Simulation summary

| crystal | case | theory | remark | result |
|---|---|---|---|---|
| gas-phase reaction Rh(MeCp)(cod) → Rh(cod) + MeCp | cod: 1,5-cyclooctadiene | ωB97M-V//PBE0-D3(BJ) | not checked against measurements; unsure, as CCSD(T) disagrees | bond dissociation enthalpy at 298 K 382.1 kJ/mol; Gibbs energy of reaction at 298 K and 1 bar 318 kJ/mol; Gibbs energy of reaction at 500 K and 1 bar 273 kJ/mol; Gibbs energy of reaction at 700 K and 1 bar 228 kJ/mol |
| gas-phase reaction Fe(CO)4(NMe3) → Fe(CO)3(NMe3) + CO | - | ωB97M(2)//PBE0-D3(BJ) | this method missed its lab check; far from the other functionals; a ground state's spin is unsure | bond dissociation enthalpy at 298 K 220.2 kJ/mol |
| gas-phase reaction Ge(SMe)4 → Ge(SMe)3 + SMe | - | PBE0-D3(BJ) | not checked against measurements | bond dissociation enthalpy at 298 K 294.3 kJ/mol; reaction entropy at 298 K and 1 bar 191 J/(mol K) |
| the gas-phase reaction CFCl3 → CCl3 + F | - | PBE0-D3(BJ) | - | bond dissociation enthalpy at 298 K 420.6 kJ/mol; reaction entropy at 298 K and 1 bar 151 J/(mol K) |
| gas-phase reaction V(tBu)Cl3 → VCl3 + tBu | - | ωB97M-V//PBE0-D3(BJ) | unsure, as CCSD(T) disagrees | bond dissociation enthalpy at 298 K 150.6 kJ/mol; Gibbs energy of reaction at 298 K and 1 bar 93 kJ/mol; Gibbs energy of reaction at 500 K and 1 bar 54 kJ/mol; Gibbs energy of reaction at 700 K and 1 bar 16 kJ/mol |
| gas-phase reaction GeMe3(OH) → GeMe2(OH) + Me | - | r2SCAN-D4//PBE0-D3(BJ) | - | bond dissociation enthalpy at 298 K 306.9 kJ/mol |
| gas-phase reaction Nb(SiMe3)F4 → NbF4 + SiMe3 | - | ωB97M(2)//PBE0-D3(BJ) | not checked against measurements | bond dissociation enthalpy at 298 K 200.3 kJ/mol |
| the gas-phase reaction CoCp(CO)(PEt3) → CoCp(CO) + PEt3 | - | ωB97M-V//PBE0-D3(BJ) | this method missed its lab check; unsure, as CCSD(T) disagrees | bond dissociation enthalpy at 298 K 132.3 kJ/mol; Gibbs energy of reaction at 298 K and 1 bar 70 kJ/mol; Gibbs energy of reaction at 500 K and 1 bar 26 kJ/mol; Gibbs energy of reaction at 700 K and 1 bar -17 kJ/mol |